Computed values

ordered SnS0.5TeSe0.5 in P2/m, #10 by LAK (remark: doubtful: it includes the strain energy of another functional's geometry) → heat of formation -0.14 eV atom⁻¹
MoW2 in Cmme, #67 by r2SCAN meta-GGA (remark: doubtful: it includes the strain energy of another functional's geometry) → heat of formation 0.01 eV atom⁻¹
Al2O4Zn spinel by PBE+D3(BJ) (remark: doubtful: it includes the strain energy of another functional's geometry) → heat of formation -2.63 eV atom⁻¹; vs observed: formation enthalpy -2067 kJ/mol (cubic)
Au2Cu in P-3m1, #164 by DFT (PBE) → heat of formation -0.01 eV atom⁻¹